{"formula": "TiNb2Ge", "sg": "Cmcm", "xc": "BEEF-vdW", "remark": "doubtful: it includes the strain energy of another functional's geometry", "mixing energy relative to Ti3Ge and Nb3Ge in the Cmcm structure [meV/atom]": 48.09}